{"formula": "orthorhombic BaMg15Zn16Te32", "sg": "F222", "xc": "HSEsol", "formation energy [eV per atom]": -0.79}
{"formula": "monoclinic Pr2CuGe6", "sg": "C2/m", "xc": "r²SCAN", "formation energy [eV per atom]": -0.54}
{"formula": "hexagonal TiNb4Se8", "sg": "P63/mmc", "xc": "r2SCAN+rVV10", "formation energy [eV per atom]": -1.16}
{"formula": "monoclinic FeGe16Si6O44(PO4)", "sg": "C2", "xc": "HSEsol", "formation energy [eV per atom]": -2.06}